Sc5Ga2Si (No. 140) by r²SCAN => plasma frequency ωp 1.87 eV, vF,rms 1.84 ×10⁵ m/s, ρ0 × λ 29.9 ×10⁻¹⁶ Ω m², minimum unscreened plasma frequency 1.81 eV, maximum Drude plasma frequency 1.90 eV, ρλ product along the best axis 28.9 ×10⁻¹⁶ Ω m²